Computed values

KZrTe2 [R3m, No. 160]
functional: r2SCAN+rVV10
size of the spin moment per zirconium atom with spin-orbit interaction included: 0.21 Bohr magnetons
net spin moment μS from a spin-orbit calculation: 0.34 μB per formula unit

Ni2Cu3 [R-3m, No. 166]
functional: DFT (r2SCAN)
hyperbolic spectral bandwidth Δ(ħω): 0.00 eV
mean imaginary part of the interband dielectric function from 800 to 2500 nm: 37